First-principles data

At the HSE06 on r²SCAN geometries level, a Ga atom (neighbours O at 1.83, 1.85 and 1.92 Å; nearest metal Zn at 2.64 Å; 2.44 Å from the defect) with the most spin in its sphere at an O vacancy holding one H (charge 0; as H on metal; the missing O was bonded to 2 Ga and 2 Zn; nearest metals Zn at 1.9 Å, Zn at 2.0 Å, Ga at 2.4 Å, Ga at 2.4 Å and Zn at 3.1 Å) in amorphous Ga-Zn-O with Ga:Zn = 1:1 (remark: not checked against measurements; a learned potential made the glass; this method's Ga and In couplings were 30 to 70% too small in two measured radicals; the isotropic part lacks core polarization; this form is never the stable one in HSE06) shows a Ga-69 isotropic HFCC of 1985 MHz, a principal ⁶⁹Ga hyperfine coupling constant of smallest magnitude of 1916 MHz, a ⁶⁹Ga hyperfine principal value (intermediate in magnitude) of 1919 MHz and a ⁶⁹Ga hyperfine principal value (largest in magnitude) of 2120 MHz.

At the HSE06 on r²SCAN geometries level, the intrinsic stacking fault on (111) in InAs [F-43m] (repeated every 49 Å) (remark: the cell has little or no gap) shows a calculated energy gap E<sub>g</sub> of the pristine crystal (no fault) of 0.344 eV.

At the HSE06 on r²SCAN geometries level, Ge (Fd-3m) with Te on 0.781% of the Ge sites (3.4×10²⁰ cm⁻³) (periodic array of neutral dopants, at the undoped r2SCAN lattice, no spin-orbit coupling, conduction band edge taken at L) (remark: not checked against measurements; one dopant per cell can't show mixed charge states; dopant states pin the Fermi level, so the carrier count is an estimate) shows a free-electron density normalized to the dopant density (n/N<sub>dop</sub>) of 1.75.

According to RPBE//r²SCAN+rVV10, the reaction GaCl* + 2 F* → Ga vacancy + GaF2Cl(g) at a top Ga atom (originally bonded to 6 F) on GaF<sub>3</sub>(01-12) (6-fold coordinated site) (in-plane supercell area: 2.01 nm2) (remark: not checked against measurements) has an energy cost of releasing the etch product from the surface into the gas phase of 1.78 eV.

According to PBEsol on r²SCAN geometries, an extra Al atom in borophosphosilicate glass with three B and two P to 14 Si (charge 0, mean over cells' lowest sites) (remark: not checked against measurements; the glass is a bond-switching model) has a formation energy with μ_Al = E(bulk Al) of -0.75 eV and an E<sub>sol</sub> vs. isolated Al atom of -4.56 eV.

At the DFT (r2SCAN) level, an unsupported 0.54-nm-thick nanosheet with (010) faces, made of TiSi [Pnma] (3-monolayer film, J ∥ [100], 300 K) (remark: not checked against measurements) shows a width-normalised ballistic conductance for a chemical potential shift of -0.2 eV of 2.88 G₀/nm, a width-normalised ballistic conductance for a chemical potential shift of -0.1 eV of 1.49 G₀/nm, a width-normalised ballistic conductance for a chemical potential shift of +0.1 eV of 1.73 G₀/nm and a width-normalised ballistic conductance for a chemical potential shift of +0.2 eV of 2.05 G₀/nm.

At the HSE06 on r²SCAN+rVV10 geometries level, antipolar orthorhombic (Pbca) HfO2 with Si on 6.25% of the cation sites (clamped to the polar phase's (111) plane at +1% biaxial strain, in its own lowest orientation, one quasi-random Hf30Si2O64 cell) (remark: not checked against measurements) shows an energy relative to the polar o-phase (Pca2_1) film of 33.5 meV per formula unit.

At the B3LYP-D4/C-PCM level, the first intermediate in the aqueous cleavage of the Si-O bond of Si(OSiH3)F2-OSiH3 (a cluster model of SiO2) by acid hydrolysis with H3O⁺ (3 further explicit waters, etchant at 1 mol/L, associative path; at this point: adduct) shows a distance between the central Si and the leaving O of 1.629 angstrom.

According to rev-vdW-DF2//r²SCAN+rVV10, the reaction Cl* + AsH3 → AsH2* + HCl on Si(100)-2×1:Cl, with a single Cl on every dimer atom (1.18 nm² periodic slab model) (remark: r2SCAN+rVV10 missed its lab check on barriers) has an energy barrier with respect to the adsorbed state of 1.11 eV and a ΔE<sub>TS</sub> (vs. separated reactants) of 0.97 eV.

At the rev-vdW-DF2//r²SCAN+rVV10 level, the reaction CoCp2 → C10H9Co* + H* (by C-H scission; CoCp2 = bis(cyclopentadienyl)cobalt) at a full inhibitor layer of aniline (bound by aniline → C6H6N* + ½ H2; 2.0 per nm²), less one molecule per cell, on Co(0001) (clean surface) (1.47 nm² periodic slab model) (remark: not checked against measurements; its electronic state is in doubt) shows a reaction energy with the products still adsorbed, referenced to the separated reactants of -1.57 eV.

At the PBE0-D3(BJ) level, the gas-phase reaction SiMe3(StBu) → SiMe3(SH) + Me2C=CH2 shows an absolute wavenumber of the transition state's imaginary normal mode of 1102 cm^-1, a r‡(C···H), breaking of 1.208 angstrom, a r‡(S···C), breaking of 2.870 angstrom and a length of the incipient S-H bond at the first-order saddle point of 1.952 angstrom.

According to r²SCAN+rVV10//rev-vdW-DF2, the reaction SiH2Cl2* → SiH2Cl* + Cl* on Ni/Si-terminated NiSi(111) precovered with 2.6 Si per nm² (1.16 nm² cell) (remark: the same calculation in rev-vdW-DF2 missed its lab check on clean surfaces' barriers) has an activation energy from the adsorbed reactant of 0.96 eV, an E<sub>a</sub>,rev (from separately adsorbed products) of 1.79 eV and a saddle-point energy with respect to the gaseous reactant of 0.56 eV.